{"compound": "Be2IrZnO6", "space_group": "R-3", "method": "r2SCAN meta-GGA", "heat of formation [eV/atom]": -1.67}
{"compound": "TaNb2MoC4", "space_group": "Cm", "method": "r2SCAN+SOC", "remark": "doubtful: it includes the strain energy of another functional's geometry", "heat of formation [eV/atom]": -0.52}
{"compound": "AgPd5AlGa", "space_group": "I4mm", "method": "SCAN", "remark": "doubtful: it includes the strain energy of another functional's geometry", "heat of formation [eV/atom]": -0.57}
{"compound": "ordered Hg0.8Zn0.2Se0.2Te0.8", "space_group": "R3m", "method": "GAM", "heat of formation [eV/atom]": -0.09}